First-principles data

compound & system & functional & remark & activation energy relative to the separately adsorbed reactants [eV] \\
\hline
reaction Ru(dmpd)2* + H* → Ru(dmpd)* + Hdmpd* on Ru(10-15) & Hdmpd: 2,4-dimethyl-1,3-pentadiene, dmpd: 2,4-dimethylpentadienyl & RPBE//rev-vdW-DF2 & only an estimate, as no saddle converged & 1.49 \\
the reaction CCHCHCHCCHCH2CO* + O* → CCHCHCHCCCH2CO* + OH* on Rh(211) & - & optB88-vdW//rev-vdW-DF2 & the same calculation in rev-vdW-DF2 missed its lab check & 1.52 \\
conversion of adsorbed CHC(O)O and adsorbed oxygen into adsorbed CC(O)O and adsorbed OH on Mo(110) & - & rev-vdW-DF2 & this method missed its lab check & 1.40 \\
the reaction NH2* + O* → NH* + OH* on Si-terminated MnP-type RhSi(011) (axes b < a < c) & - & RPBE//rev-vdW-DF2 & - & 0.23 \\
reaction Rh(acac)* + H* → Rh* + Hacac* on Al/Rh-terminated RhAl(110) & Hacac: acetylacetone (enol), acac: acetylacetonate & RPBE//rev-vdW-DF2 & a much lower path may exist; an earlier saddle may be higher & 1.20 \\
reaction Ir(Cp)* + O* → Ir* + cyclo[CH(O)CHCHCHCH]* on Ir(111) & - & RPBE//rev-vdW-DF2 & the saddle is only one stage's, and another may be higher; a much lower path may exist; DFT didn't follow the whole path & 3.23 \\
the reaction CH3CNCH3* + O* → CH3NCCH2* + OH* on Cu(111) & - & rev-vdW-DF2 & this method missed its lab check & 0.67 \\
reaction Mo(NH2)(Cp)* + H* → Mo(NH2)* + CpH* on Mo/N-terminated β-Mo2N(001) & - & RPBE//rev-vdW-DF2 & only an estimate, as no saddle converged & 2.47 \\